DFT results

Crystal & Symmetry & Method & Volume [Å³ per atom] \\
\hline
Cl₈Cs₄K₃Rb & R-3m & r2SCAN+rVV10 & 36.2 \\
Rh₂Y₄Zn₅ & P2/m & DFT-r2SCAN & 20.9 \\
Ca2AlTaO6 & P4mm & DFT-r2SCAN & 11.4 \\
CaCo₂O₁₀P₂ & Fddd & r2SCAN+U & 10.6 \\